First-principles data

## a Σ11(113) grain boundary in Rh with O in hole 1
r2SCAN (VASP, on a learned potential's structure, cutoff ev: 450, mesh ang: 32, semicore: True) results
segregation energy normalized by the number of defects: -1.10 eV
grain boundary energy: -0.99 J/m2

## a-Ti0.50(Si,Ge)0.50/Si0.5Ge0.5 interface model 6 with As_Ge in plane 4 (site 3, first shell of 1 Ge and 3 Si)
r2SCAN (VASP, relaxed, k points: 4) results
energy change on segregation from the bulk: -0.58 eV
electron injection barrier shift: -0.550 eV
volume increase due to the dopant: 0.742 Å3

## Si hopping along O-Si⁴⁺-O at a Si(110)/SiO2 interface, model D (around 25: Si-O-Si 141° and 127°) at -0.1% strain
r2SCAN (VASP, on a learned potential's structure, cutoff ev: 600, mesh: 3) results
energy after the jump minus energy before: 0.830 eV

## Si²⁺–O–Si⁴⁺ migration pathway for K across bridge #15 (142° angle at O) at the model A Si(001)–SiO2 interface
r2SCAN (VASP, on a learned potential's structure, mesh: 2, repeats: 2x1x1) results
defect formation energy E_form, taking the atom in crystalline silicon as the reference: -6.21 eV

## oxygen on Rh(111) at -2% strain, after 300 L of O2 at 600 K
the mean of r2SCAN and BEEF-vdW results
E_ads of the last O atoms: -1.26 eV
average adsorption energy per O atom: -1.65 eV

## (20-21) grain boundary in ruthenium with phosphorus filling interstice 1 and oxygen replacing the host atom at the open site
r2SCAN results
segregation energy normalized by the number of defects: -1.53 eV
grain boundary energy: -1.03 J/m2
GB expansion e_GB: 0.885 angstrom

## Σ13 coincidence site lattice boundary on the (134) plane in molybdenum
HSE06 (our DFT code, on a learned potential's structure, coarse mesh) results
grain boundary energy: 2.186 J/m2

## Sb-doped a-Ti0.33Si0.67/Si contact (sample 4, dopant on Si site 2 in plane 2, with 4 Si neighbors)
HSE06 + spin-orbit coupling results
energy change on segregation from the bulk: -0.7 eV
electron injection barrier shift: -0.321 eV

## B for Ge in the film (site 1, with 1 Ti and 4 Ge as neighbours) at a contact of amorphous Ti0.33(Si,Ge)0.67 on Si0.5Ge0.5, sample 2
a tunnelling model on HSE06 + spin-orbit coupling results
common logarithm of the specific contact resistance ρ_c in Ω·cm²: -9.13

## C migration along the Si⁰-Si³⁺-O path at the Si(110)/SiO2 interface (model G, entry 17, Si-Si bond length 2.33 Å, Si-O-Si angle 136°)
HSE06 results
defect formation energy E_form, taking the atom in crystalline silicon as the reference: 0.66 eV

## O adsorbed on monolayer Rh on Ru/Os(0001)
HSE06 (our DFT code, free layers: 2, layers: 4) results
adsorption energy of atomic oxygen at 1/4 monolayer coverage: -1.75 eV
work function change at 1/4 ML: 0.55 eV

## O migration along the Si⁰–Si²⁺–O path at the Si(001)/SiO2 interface under +2.0% strain (model B, entry 35, Si–Si bond length 2.42 Å, Si–O–Si bond angle 145°)
r2SCAN (CP2K, on a learned potential's structure, repeats: 2x2x1) results
energy after the jump minus energy before: 5.85 eV

## Σ13 coincidence site lattice boundary on the (320) plane in copper
PET-MAD (a learned potential) results
grain boundary energy: 0.831 J/m2
GB expansion e_GB: 0.247 angstrom

## B-doped a-Ti0.50Si0.50/Si contact (sample 1, dopant on Si site 1 in plane 5, with 4 Si neighbors)
HSE06 + spin-orbit coupling results
energy change on segregation from the bulk: -0.81 eV
electron injection barrier shift: 0.914 eV

## P for Si in the film (site 23, with 7 Ti and 2 Si as neighbours) at a contact of amorphous Ti0.50Si0.50 on Si, wide sample 7
a tunnelling model on HSE06 + spin-orbit coupling results
common logarithm of the specific contact resistance ρ_c in Ω·cm²: -8.95

## oxygen on a monolayer of Pt on Ru(0001), after 1 L of O2 at 450 K
kinetic Monte Carlo on the mean of r2SCAN and BEEF-vdW results
O adatom coverage: 0.00 ML

## a Σ3(111) grain boundary in Mo with C for its tight atom
r2SCAN (CP2K, on a learned potential's structure, mesh ang: 28, transmission mesh ang: 130) results
specific grain boundary resistance: 1.185 fΩ m²

## Σ9(221) boundary in rhodium with carbon segregated to interstitial site 1
r2SCAN (our DFT code, on a learned potential's structure, mesh ang: 32) results
segregation energy normalized by the number of defects: -0.0300 eV

## C for Si in plane 1 (site 1, with 1 Ti and 4 Si as neighbours) at a contact of amorphous Ti0.50Si0.50 on Si, sample 4
HSE06 + spin-orbit coupling results
energy change on segregation from the bulk: -0.56 eV
electron injection barrier shift: 0.138 eV

## P for Si in plane 3 (site 1, with 1 Ge and 3 Si as neighbours) at a contact of amorphous Ti0.62(Si,Ge)0.38 on Si0.5Ge0.5, sample 2
r2SCAN results
volume increase due to the dopant: -2.78 Å3
energy change remaining after removal of the dopant: 0.0013 eV
unrecovered volume change after removing the dopant (magnitude): 0.32 Å3

## a Σ5(210) grain boundary in Cu with O in hole 1, in a 2-fold cell
r2SCAN (CP2K, on a learned potential's structure, mesh ang: 28, transmission mesh ang: 130) results
specific grain boundary resistance: 0.615 fΩ m²

## sample 1 of silicon contacted by amorphous Co0.50Si0.50 with the Si atom at site 2 of plane 1 (adjacent to 3 Co and 4 Si) replaced by Al
r2SCAN results
volume increase due to the dopant: -0.409 Å3
energy change remaining after removal of the dopant: -0.00017 eV
unrecovered volume change after removing the dopant (magnitude): 0.025 Å3

## gallium replacing silicon at site 2 (surrounded by 2 Ge and 2 Si) in atomic layer 2 of sample 1 of an amorphous Ni0.50(Si,Ge)0.50 contact on Si0.5Ge0.5
r2SCAN results
volume increase due to the dopant: -0.703 Å3
energy change remaining after removal of the dopant: -0.0019 eV
unrecovered volume change after removing the dopant (magnitude): 0.53 Å3

## Si⁰→Si²⁺→O migration step of B in the Si(001)/SiO2 interface structure (entry 34 of model A, with Si–Si = 2.38 Å and ∠(Si–O–Si) = 142°)
HSE06 (CP2K, on relaxed structures, arrangements: 3, mesh: 1, relaxer: hse06) results
energy after the jump minus energy before: -0.160 eV